Calculated properties

- InAlB2P4 [Pmm2]: HSE longest distance from B to its first shell of neighbours 2.084 Å
- Zn3S2Se [P31m]: GGA-PBEsol (remark: doubtful) lattice thermal conductivity along the c axis at 300 K 16.72 W/(m K)
- HfWPtS6 [P3m1]: r²SCAN density of states within about 0.2 eV of the Fermi level 0.171 states/eV per atom
- Pb3Sn3Se2S4 [P1]: LDA (remark: doubtful: it includes the strain energy of another functional's geometry) energy of mixing from PbSnSe2 and PbSnS2 in the R3m structure 4.732 meV/atom
- In2GaAs2Sb [P-3m1], +2.25% shear strain between [0001] and [1-100]: r²SCAN (remark: doubtful: differences from other cells or methods may come from unequal k-meshes, smearings or other settings) Drude plasma energy (mean over directions) 5.959 eV, resistivity times mean free path, ρλ (mean over directions) 13.88 10⁻¹⁶ Ω m²
- HfMn2Pt9 [P-3m1]: r²SCAN volume 15.4 Å³/atom
- BaAlGaB2O7 [R3], uniaxial strain ∥ [11-20]: +1.2%: PET-OMat-S (machine-learned potential) energy relative to the unstrained cell 0.882 meV/atom, uniaxial stress, positive in tension 1.390 GPa
- ordered InAs0.25Sb0.75 [R3m]: r²SCAN calculated band gap 0.00 eV
- K2Be2PAs [P-6m2]: PET-OMat-S (machine-learned potential) (remark: without LO-TO splitting) highest zone-center phonon frequency 572 cm-1
- Ca2MgS3 [P-3m1]: r²SCAN (remark: without LO-TO splitting) highest zone-center phonon frequency 348 cm-1
- Ba2InTaO6 [Fm-3m]: r²SCAN lowest optical phonon at the zone centre (negative if imaginary) 68.59 cm⁻¹
- alpha-ThSi2-type LaSi2 [I41/amd]: GGA-PBEsol volume 21.0 Å³/atom